[r2SCAN] intermetallic TaPt2(110) (I4/mmm), d_slab = 11.9 Å: density of states within about 0.2 eV of the Fermi level = 0.458 states/eV per atom
[rev-vdW-DF2] intermetallic Ru4RhAl5, slab model of the (110) surface, thickness ≈ 9 Å, indexed as {310} in the underlying cubic cell, Pt substituted for the outermost Al: work function = 5.1 eV
[r2SCAN-L] intermetallic LaPd2Au (Pmma): density of states within about 0.4 eV of the Fermi level = 0.388 states/eV per atom
[r2SCAN] intermetallic W3Ag (Pm-3m), vanadium incorporated on the W sublattice, 1 out of 24: density of states within about 0.4 eV of the Fermi level = 0.588 states/eV per atom
[optB88-vdW] zirconium tungsten molybdenum sulfide ZrW2MoS8 (Pmm2) (remark: doubtful: it includes the strain energy of another functional's geometry): formation energy = -1.2 eV/atom
[HSE06] indium gallium aluminum telluride In2GaAlTe4 (C2), (100) surface plane, d_slab = 10.5 Å (remark: doubtful: the cells may differ in a second way, such as a distortion that only some of them made, so their differences needn't come from the stated change): ionization energy = 5.4 eV
[r2SCAN+D3(BJ)-ATM] yttrium scandium aluminum oxide YScAl2O6 (Pmn21): formation energy = -3.6 eV/atom
[HSE06] ordered Mg0.5Zn0.5Sc (P4/mmm), neutral Sc antisite on the Zn site (ScZn), 32-site supercell: density of states within about 0.4 eV of the Fermi level = 0.719 states/eV per atom
[rVV10] LaCr6S8 (R-3), P substituting for S (3-fold site), 1 in 16 (remark: doubtful: it includes the strain energy of another functional's geometry): substitution energy = 1.7 eV
[HSE06] Y2BiTe (R-3m), (11-20) surface, 10.9 Å film: work function = 3.1 eV
[LDA] intermetallic Y2VIr3 (R-3m) (remark: doubtful: it includes the strain energy of another functional's geometry): formation energy = -0.8 eV/atom
[HSE06] Ba5Mg (C2/m), (100) surface, 20.5 Å film: work function = 2.4 eV
[r2SCAN] zirconium nickel silicide Zr3Ni4Si4 (Immm): density of states within about 0.4 eV of the Fermi level = 0.379 states/eV per atom
[r2SCAN+D4+SOC] Ga5N4P (R3m): density of states within about 0.4 eV of the Fermi level = 0.048 states/eV per atom
[PBEsol] Zn2Si2Bi3P (P1): volume = 27 Å³/atom
[r2SCAN] intermetallic RuCo2Ni3Al6 (I4mm), neutral vacant Co site (VCo) (14-fold site), 24-site supercell: mean outward shift of the defect site's first shell of neighbours = -0.015 Å, largest shift of a host atom = 0.059 Å